Formula; Case; Method; Remark; gas-phase electronic term ΔE‡_gas of the Gibbs energy of activation at 25 °C [kJ/mol]; Solvation contribution to the Gibbs free energy of activation (implicit solvent, 25 °C) [kJ/mol]; Zero-point vibrational energy (ZPVE) contribution to the Gibbs energy of activation at 25 °C [kJ/mol]; Finite-temperature enthalpy correction to the Gibbs free energy barrier (without ZPVE) at 25 °C [kJ/mol]; ΔG‡ − ΔH‡ at 25 °C (entropic term, −TΔS‡) [kJ/mol]
rupture of the Si–N linkage upon OH⁻ attack on Si(NH₂)₃–N(SiH₃)₂ (a molecular model of silicon nitride) in aqueous media; 3 further explicit waters, etchant at 1 mol/L, associative path; ωB97M-V/SMD//B3LYP-D4; "this method missed its lab check; ωB97M-V's Si-N barriers are far below those from measured etch rates"; -60.8; 52.7; 12.0; -2.6; 59.5